DFT results

ZrCuSi in Pnma; DFT-r2SCAN; heat of formation -0.71 eV/atom
K2SrCdSb2 in Pmc21; r²SCAN+rVV10; total magnetic moment per atom 0.00 Bohr magnetons per atom
BaPb2WO6 in P21/m, No. 11; DFT-HSE06; theoretical band gap Eg 3.71 eV
CsCu3TiS4 in P21/m, No. 11; r²SCAN+rVV10; mean atomic volume 21.7 Å³/atom